Within GGA-PBEsol, ordered Hf0.75Zr0.25O2 in Amm2, No. 38 (-2.4% uniaxial strain along [010], other dimensions held) (remark: doubtful) is found to have a reciprocal of the direction-averaged inverse hole effective mass of 1.159 m_e.
Ge2SbGaS5 in P3m1, No. 156 was studied in rev-vdW-DF2 (remark: doubtful: the gap is so narrow that the bands may be inverted), where its reciprocal of the direction-averaged inverse hole effective mass equals 0.691 m_e.
Within rev-vdW-DF2, the strontium zirconium titanium oxide Sr2ZrTiO6 in I4/m, No. 87 (-2.25% uniaxial strain along [110], other dimensions held) (remark: doubtful) is found to have a reciprocal of the direction-averaged inverse hole effective mass of 2.039 m_e.
Within LDA+U, the strontium calcium hafnium oxide SrCaHf2O6 in Fm-3m, No. 225 (remark: doubtful) is found to have a reciprocal of the direction-averaged inverse hole effective mass of 1.230 m_e.
Ta2O5 in Cmmm (+1.5% shear strain between [010] and [100]) was studied in DFT-LDA (remark: doubtful), where its reciprocal of the direction-averaged inverse hole effective mass equals 2.012 m_e.
Within DFT-LDA, the cadmium manganese selenide CdMnSe2 in Pm, No. 6 (+3% biaxial strain in the (100) plane, other dimensions held) (remark: doubtful) is found to have a reciprocal of the direction-averaged inverse hole effective mass of 0.344 m_e.
WMoTeSe3 in P1, No. 1 (+2% uniaxial strain along [001], other dimensions held) was studied in r²SCAN+rVV10, where its reciprocal of the direction-averaged inverse hole effective mass equals 0.968 m_e, its strain energy equals 4.653 meV per atom and its uniaxial stress (tension positive) equals 3.286 GPa.
the potassium lanthanum zirconium oxide KLaZr2O6 in Amm2, No. 38 was studied in GGA-PBEsol, where its reciprocal of the direction-averaged inverse hole effective mass equals 1.386 m_e.
Within PBEsol+U, the zirconium tin oxide ZrSnO4 in Pc, No. 7 is found to have a reciprocal of the direction-averaged inverse hole effective mass of 2.381 m_e.
Within GGA-PBE, GeHf5N8 in R-3m, No. 166 is found to have a reciprocal of the direction-averaged inverse hole effective mass of 0.625 m_e.
Hf5SiN8 in R-3m, No. 166 was studied in GGA-PBE (remark: doubtful), where its reciprocal of the direction-averaged inverse hole effective mass equals 0.629 m_e.
ordered Ge0.2Si0.8C in I-4, No. 82 was studied in GFN1-xTB (tight binding), where its reciprocal of the direction-averaged inverse hole effective mass equals 0.701 m_e, its modulus of rigidity (Hill average) equals 132.0 GPa, its Young's modulus (Voigt–Reuss–Hill average) equals 323.5 GPa, its stiffness matrix element C11 equals 346.6 GPa and its stiffness matrix element C12 equals 107.0 GPa.
ordered Mg0.5Zn0.5O in Cm, No. 8 was studied in DFT-LDA, where its reciprocal of the direction-averaged inverse hole effective mass equals 0.859 m_e.
ordered Mg0.2Zn0.8O in I-4m2, No. 119 (at 5 GPa) was studied in r²SCAN, where its reciprocal of the direction-averaged inverse hole effective mass equals 0.799 m_e.
Measurements on unstrained ZnS (phase not stated) find a hole mass of 0.59 m_e. zinc(II) sulfide in P3m1, No. 156 (+1.2% biaxial strain in the (0001) plane) was studied in GGA-PBE, where its reciprocal of the direction-averaged inverse hole effective mass equals 0.398 m_e, its strain energy equals 2.333 meV per atom and its average of the two in-plane principal stresses (tension taken as positive) equals 1.696 GPa.
MgTa2O6 in P42/mnm (at 16 GPa) was studied in GGA-PBEsol, where its reciprocal of the direction-averaged inverse hole effective mass equals 1.792 m_e.
Li2NbAsO6 in R3, No. 146 was studied in GGA-PBE (remark: doubtful), where its reciprocal of the direction-averaged inverse hole effective mass equals 3.045 m_e.
Within GGA-PBEsol, Zn6S2Se3Te in P3m1, No. 156 is found to have a reciprocal of the direction-averaged inverse hole effective mass of 0.253 m_e, a modulus of rigidity (Hill average) of 29.24 GPa, a Young's modulus (Voigt–Reuss–Hill average) of 76.39 GPa, a stiffness matrix element C11 of 107.2 GPa and a stiffness matrix element C12 of 48.52 GPa.
Cd4SSe3 in Cm was studied in GGA-PBEsol, where its reciprocal of the direction-averaged inverse hole effective mass equals 0.193 m_e.
Li2NbVF6 in R3 (+2.25% shear strain between [0001] and [11-20]) was studied in DFT-LDA (remark: doubtful), where its reciprocal of the direction-averaged inverse hole effective mass equals 2.804 m_e, its strain energy equals 0.726 meV per atom and its τ_shear equals 1.036 GPa.
the sodium iron oxide Na2FeO3 in Cmc21, No. 36 (+1% biaxial strain in the (001) plane, other dimensions held) was studied in LDA+U (remark: doubtful), where its reciprocal of the direction-averaged inverse hole effective mass equals 2.353 m_e.
ordered W0.5Mo0.5O3 in P21/m, No. 11 (+2.25% biaxial strain in the (001) plane) was studied in DFT-LDA, where its reciprocal of the direction-averaged inverse hole effective mass equals 1.751 m_e.
tungstic oxide in Cmcm, No. 63 (-1% uniaxial strain along [100]) was studied in GGA-PBEsol (remark: doubtful), where its reciprocal of the direction-averaged inverse hole effective mass equals 1.622 m_e.
the gallium cadmium tin oxide Ga2Cd3SnO8 in Cm, No. 8 was studied in r²SCAN, where its reciprocal of the direction-averaged inverse hole effective mass equals 2.941 m_e.
LaInSeTe in R3m, No. 160 was studied in GGA-PBEsol, where its reciprocal of the direction-averaged inverse hole effective mass equals 0.230 m_e.
Within r²SCAN, the tin tungsten oxide SnWO5 in I4mm, No. 107 (at 6 GPa) (remark: doubtful) is found to have a reciprocal of the direction-averaged inverse hole effective mass of 1.484 m_e.
Within DFT-LDA, the gallium aluminum phosphide GaAl2P3 in C222, No. 21 (-3% biaxial strain in the (010) plane) is found to have a reciprocal of the direction-averaged inverse hole effective mass of 0.286 m_e.
Within GGA-PBEsol, Mg3Cd3S5Se in P3m1 is found to have a reciprocal of the direction-averaged inverse hole effective mass of 0.434 m_e.
Within GLLB-SC, ordered Cd0.5Zn0.5S in P3m1, No. 156 (+4.5% biaxial strain in the (0001) plane, other dimensions held) is found to have a reciprocal of the direction-averaged inverse hole effective mass of 0.455 m_e.
the scandium indium aluminum nitride Sc2InAlN4 in P2/m, No. 10 was studied in GGA-PBE (remark: doubtful), where its reciprocal of the direction-averaged inverse hole effective mass equals 0.461 m_e.
Within GGA-PBEsol, InGa3Al2As6 in P3m1 (-1% biaxial strain in the (11-20) plane) (remark: doubtful: the gap is so narrow that the bands may be inverted) is found to have a reciprocal of the direction-averaged inverse hole effective mass of 0.144 m_e.
the magnesium cadmium zinc telluride MgCd3Zn2Te6 in P3m1, No. 156 was studied in PBEsol+D3, where its reciprocal of the direction-averaged inverse hole effective mass equals 0.266 m_e.